Calculated properties

C2 Co4 La1 Ni2 Sc1 (I4/mmm, tetragonal) by MS-PBEl -> electronic DOS in a window of about ±0.4 eV centered on the Fermi energy 0.653 states/eV per atom
LiAu (lithium auride) (P4/nmm, tetragonal), 4 + 4 superlattice by AM05 -> electronic DOS in a window of about ±0.4 eV centered on the Fermi energy 0.328 states/eV per atom
C1 Ge5 (P2$_{1}$, monoclinic) by rMS-RPBEl -> electronic DOS in a window of about ±0.4 eV centered on the Fermi energy 0.324 states/eV per atom
As4 C1 Sn2 (Aea2, orthorhombic) by rev-vdW-DF2 -> electronic DOS in a window of about ±0.4 eV centered on the Fermi energy 0.226 states/eV per atom
Ag1 Al4 Cu3 Ta4 (P2/m, monoclinic) by DFT (r2SCAN) -> electronic DOS in a window of about ±0.4 eV centered on the Fermi energy 0.524 states/eV per atom, max. Γ phonon freq. (computed cell) 503.7 cm^-1, alloy formation enthalpy from the Imma parent compounds TaCuAl and TaAgAl 5.920 meV/atom
Al5 Ga1 N5 Sb1 (P3m1, trigonal) by DFT-PBEsol -> electronic DOS in a window of about ±0.4 eV centered on the Fermi energy 0.088 states/eV per atom
C2 Si1 Ti2 V1 (P3m1, trigonal) by HSE03 -> electronic DOS in a window of about ±0.4 eV centered on the Fermi energy 0.270 states/eV per atom
Cu2 O3 Sr1 (Pmmn, orthorhombic), -0.5% uniaxial strain along [001] by DFT-PBEsol -> electronic DOS in a window of about ±0.4 eV centered on the Fermi energy 0.302 states/eV per atom, strain energy 0.111 meV/atom, σ (uniaxial, tension positive) -0.497 GPa
V6C3N2 (C2/m), on the lattice of Ti6C3N2 by DFT (r2SCAN) -> electronic DOS in a window of about ±0.4 eV centered on the Fermi energy 0.693 states/eV per atom
Cr1 Hf1 N3 Nb1 (Imm2, orthorhombic) by DFT (r2SCAN) -> electronic DOS in a window of about ±0.4 eV centered on the Fermi energy 0.406 states/eV per atom, spin polarization near E$_{F}$ 21.10 %, max. Γ phonon freq. (computed cell) 644.0 cm^-1, largest local spin magnetic moment μ$_{spin}$ 2.660 μ_B
Si4Ge3C (P-43m) by TM -> electronic DOS in a window of about ±0.4 eV centered on the Fermi energy 0.114 states/eV per atom, alloy formation enthalpy from the F-43m parent compounds SiC and SiGe 259.2 meV/atom
Sr2Bi2Se7 (Imma) by HISS -> electronic DOS in a window of about ±0.4 eV centered on the Fermi energy 0.209 states/eV per atom
Al4 Au4 La1 Sc2 Y1 (C2/m, monoclinic) by hybrid DFT (HSE06) -> electronic DOS in a window of about ±0.4 eV centered on the Fermi energy 0.374 states/eV per atom
Na2 Pd3 (C2/m, monoclinic) by HISS -> electronic DOS in a window of about ±0.4 eV centered on the Fermi energy 0.270 states/eV per atom
Cr2AlB2 (Cmmm) by DFT-PBEsol -> electronic DOS in a window of about ±0.4 eV centered on the Fermi energy 0.559 states/eV per atom, max. Γ phonon freq. (computed cell) 890.2 cm^-1
La4 Pd3 Pt3 Y2 (I4/mmm, tetragonal), on the lattice of Ca2La4Pd3Pt3 by optB88-vdW -> electronic DOS in a window of about ±0.4 eV centered on the Fermi energy 0.802 states/eV per atom